Calculated properties

Q: What does DFT-HSE06 give for the (Nb(Hf) + V(O)) complex in monoclinic HfO2 (charge -2, spin 1/2, on the O site with 4 Hf at a mean 2.20 Å, about C1 symmetry, nucleus: O with 2 Hf at 2.01 to 2.02 Å and 1 Nb at 2.08 Å, 2.08 Å from the atom with the most spin)?
A: The principal ¹⁷O hyperfine value (smallest in size) is 2.26 MHz, the principal ¹⁷O hyperfine value (middle in size) is 4.40 MHz, the principal ¹⁷O hyperfine value (largest in size) is -13.2 MHz and the core-polarization part of the isotropic ¹⁷O hyperfine coupling is 2.76 MHz.

Q: What does r2SCAN+rVV10 give for a vacuum-separated Hf0.5Zr0.5O2 (-111) slab containing 6 cation layers and constructed from the monoclinic structure (space group P21/c) (Hf and Zr in alternate planes, with 2 H2O taken up on each face, doped with 1 Ge for Hf per 44 Å² cell, dopants in the second cation layer at the face with the higher vacuum level before doping) (remark: not checked against measurements)?
A: The solution energy (taking up rutile GeO2 and giving off monoclinic HfO2) is 1.012 eV per Ge.

Task: estimate the r2SCAN on r2SCAN+rVV10 geometries result for an N atom (bonded to 2 C and Ta) of intact adsorbed Ta(NtBu)(NEt2)3 on bare Mo(110) surface (surface coverage 0.65 nm⁻²).
Answer: Bader charge of N (ground state) -1.26 e, Bader charge of N (with the core hole, counting its charge) -1.18 e and adsorbate's gain of Bader electrons with the core hole (which overstates the charge transfer) 0.77

Task: estimate the HSE06 on r2SCAN geometries result for an In atom (bonded to 5 O; 3.94 Å from the defect) at an O vacancy holding two H (charge +2; as one H on metal and a hydroxyl; the missing O was bonded to 4 Zn; nearest metals Zn at 1.9 Å, Zn at 1.9 Å, Zn at 2.0 Å, Zn at 2.0 Å and Ga at 3.6 Å) in a-In–Ga–Zn–O with cation ratio In:Ga:Zn = 5:1:6 (remark: such values missed their lab check, which had only other elements; a learned potential made the glass).
Answer: quadrupole coupling C_Q of ¹¹⁵In -222 MHz

Task: estimate the r2SCAN+rVV10 on rev-vdW-DF2 geometries result for an ordered monolayer of the sulfonic acid C18H38O3S (R-SO3H → RSO3* + H*, R = octadecyl, H* on a surface anion) on bare tetragonal SrTiO3(001), SrO-ended (Γ = 3.3 molecules nm⁻², 1/cell) (remark: not checked against measurements).
Answer: reaction energy per molecule (from the uncoated surface and the gas, negative if favourable) -4.48 eV

Q: What does ωB97M-V//r2SCAN+rVV10 give for the etch step (*Ge)2(*GeH)Ge(SH) + HCl(g) → (*Ge)2GeCl(SH) + *GeH2 (HCl breaking the Ge-Ge dimer bond) on (2×1)-reconstructed Ge(100) with SH/H-capped dimers (one of each per dimer), every SH on the same side of the row (site Ge, bonds at the start: S 2.26 Å, Ge 2.45 Å, Ge 2.46 Å, Ge 2.50 Å, 1.28 nm² cell) (remark: r2SCAN+rVV10 missed its lab check on barriers; a lower path may exist)?
A: The activation barrier (from the adsorbed state) is 1.58 eV, the transition-state energy (relative to the separated reactants) is 1.34 eV and the reverse barrier is 1.90 eV.

Q: What does transition-state theory on RPBE//r2SCAN+rVV10 give for the reaction O-Y(C5H5)2* + H2O → O-Y(C5H5)(OH)* + CpH (co-reactant's ligand exchange; following O-H* + YCp3 → O-Y(C5H5)2* + CpH; the grafted Y is bonded to one O and one OH of the surface) on hydroxylated bixbyite Y2O3(111), with 3.1 bridging OH per nm² (1.94 nm² cell) (remark: r2SCAN+rVV10 missed its lab check on barriers; the barrier may be largely the molecule's release from another site)?
A: The log10 of the rate of crossing the barrier in s⁻¹ (from the gas at 1 Torr, per free site, 200 °C) is -0.3, the log10 of the rate of crossing the barrier in s⁻¹ (from the gas at 1 Torr, per free site, 300 °C) is 0.2, the log10 of the rate of crossing the barrier in s⁻¹ (from the gas at 1 Torr, per free site, 400 °C) is 0.6, the log10 of the rate constant of crossing the barrier in s⁻¹ (from the adsorbed state, 100 °C) is 2.9, the log10 of the rate constant of crossing the barrier in s⁻¹ (from the adsorbed state, 200 °C) is 5.0 and the log10 of the rate constant of crossing the barrier in s⁻¹ (from the adsorbed state, 300 °C) is 6.4.

Task: estimate the DFT-r2SCAN result for 4H-SiC (P63mc) with a substitutional Pb concentration of 3.0×10²¹/cm³ (6.25% of Si lattice sites) (neutral dopant in a periodic supercell, hexagonal site with 4 C neighbors, undoped r2SCAN lattice parameters, 3m site symmetry, without SOC) (remark: not checked against measurements; another form is close in energy, and other methods may prefer it).
Answer: shift on doping of the fourth-lowest level into which the conduction band edge splits 0.510 eV and spectral weight of the fourth-lowest level into which the conduction band edge splits 10 %

Q: What does PBE0-D3(BJ)/SMD//B3LYP-D4 with no outer waters and a literature proton hydration energy give for the aqueous half-reaction [SnCl2(H2O)4]²⁺ + 2 e⁻ ⇌ [SnCl2(H2O)] + 3 H2O (remark: the same calculation in ωB97M-V/SMD missed its lab check; the method's mean absolute error on like measurements is 0.38 V)?
A: The standard reduction potential vs SHE is 0.91 V.

Q: What does r2SCAN+rVV10 give for an α-In2Se3-type monolayer of Ga2SSe2 (Se-Ga-S-Ga-Se from the bottom) (clamped-lattice coherent switching out of the fourfold-below, sixfold-above state, path coordinate s taken over all atoms) (remark: not checked against measurements)?
A: The energy relative to the start at s = 2.27 Å is 20.7 meV per 5-atom cell.

Q: What does HSE06-D3(BJ)//r2SCAN+rVV10 with a ωB97M-V cluster correction give for the reaction O-Nb(OEt)4* + H2O → O-Nb(OH)(OEt)3* + EtOH (co-reactant's ligand exchange; following O-H* + Nb(OEt)5 → O-Nb(OEt)4* + EtOH; the grafted Nb is bonded to one O and one OH of the surface) on hydroxylated α-cristobalite SiO2(101) (single silanols, 4.9 OH/nm²) (cell area 1.63 nm²) (remark: not checked against measurements)?
A: The adsorption energy before reaction (negative if bound) is -0.79 eV, the reaction energy (from the separated reactants to the separated products) is 0.57 eV, the reaction energy (from the separated reactants to the adsorbed products, before desorption) is -0.77 eV and the desorption energy of the gaseous product is 1.34 eV.

Q: What does DFT-PBEsol give for polar orthorhombic (Pca21) ZrO2 with Sc on 6.25% of the cation sites and W on 3.12% of the cation sites (stress-free, Zr29Sc2WO64 SQS supercell, one configuration) (remark: not checked against measurements)?
A: The Hill bulk modulus is 198 GPa and the Hill shear modulus is 101 GPa.

Q: What does PBEsol on rescaled r2SCAN geometries give for a free-standing 0.66 nm thick (001) film of Al3Hf (space group I4/mmm) (D022 structure, 3 atomic layers, both faces Al-terminated, 300 K, current along [010]) (remark: not checked against measurements)?
A: The ballistic conductance per width is 5.01 G₀/nm, the ballistic conductance per cross-sectional area is 0.585 ×10¹⁵ S/m², the ratio to the bulk's ballistic conductance per area is 1.12 and the ratio to the bulk's conductivity (at the same constant relaxation time) is 0.907.

Q: What does r2SCAN+rVV10 give for F(Te) in BiSbTe3 (space group P2/m) (ordered alloy, 1e site, first shell of 2 Sb and 4 Bi atoms, mean neighbour distance 3.23 Å)?
A: The distance from the F atom to its nearest neighbour, Bi (charge +1) is 2.43 Å, the displacement of the F atom from the lattice site (charge +1) is 1.09 Å, the distance from the F atom to its nearest neighbour, Sb (charge -1) is 2.48 Å and the displacement of the F atom from the lattice site (charge -1) is 1.33 Å.

Q: What does binary-encounter-Bethe (BEB) theory on Hartree-Fock orbitals with an ωB97M-V threshold give for gaseous VCp(OH) (name: (cyclopentadienyl)(hydroxo)vanadium) (remark: not checked against measurements)?
A: The peak total electron-impact ionization cross section is 16.0 Å² and the electron energy at the peak of the ionization cross section is 78 eV.

Q: What does DFT-r2SCAN give for the (Al(Si) + C(i)) complex in Si-I (N↑ − N↓ equivalent to 0 μB at q = +1 and 1 μB at q = 0, higher-lying local minimum at q = 0) (remark: it has rearranged away from the named sites; the same atoms are lower as another defect; from an extrapolated curve; such barriers missed their lab check, and real ones can be far lower)?
A: The classical capture barrier from the configuration-coordinate curves (electron capture at charge +1) is 1.16 eV.